DFT results

a-InGaZnO4 functionalized with OH at 6.9 groups/nm², Si atom (in C8H23N2Si; bonded to 2 H and 2 N, and to O of the surface) of reacted SiH2(NEt2)2 (turned into C8H23N2Si (with H from the slab, on Ga and O)), adsorption density 0.43 nm⁻² by r²SCAN+rVV10 (remark: one small patch, and a learned potential made the glass; the surface is metastable, as it has a lower form; other products may be lower) → Si–H bond length 1.48 angstrom, shortest Si-N bond distance 2.01 angstrom, maximum Si–N bond length 2.02 angstrom, Si(adsorbate)-O(surface) bond distance 1.66 angstrom, z coordinate relative to the highest non-hydrogen atom of the slab without adsorbate 1.2 angstrom